Ir (space group Fm-3m, #225), pair of oxygen atoms substituting for iridium in off-center positions, 108-site supercell, 5.82 Å apart, on lattice sites 4.72 Å apart, sharing no host neighbours, each O beside 3 Ir
functional: DFT-r2SCAN
off-centre shift Δr of O (max. of 2 unique values): 1.13 angstrom